DFT results

cubic lithium bismuthide; GGA-PBE; atomic volume: 19.0 Å³/atom
Nb2C (diniobium carbide) (P-3m1), +0.75% uniaxial strain parallel to [11-20]; PET-OMAD-S (machine-learned potential); atomic volume: 13.8 Å³/atom